Simulation summary

r2SCAN run on tetragonal As1 La1 Ni1 Rh1 Sn1 [P4/nmm, No. 129], As_{Rh}⁰, 30-atom simulation cell finished: N(E) within ~0.4 eV of E_F = 0.506 states/eV per atom
BLYP run on tetragonal As2 Au1 Ge1 [I-42d, No. 122], V_{Ge}⁰, 32-atom simulation cell finished: N(E) within ~0.4 eV of E_F = 0.490 states/eV per atom